Computed values

LiOsF6 (lithium osmium fluoride) (R-3, #148) | r2SCAN | E_coh with spin-orbit coupling: 4.20 eV per atom
CaIr2O6 (P-31m) | r2SCAN | E_coh with spin-orbit coupling: 4.97 eV per atom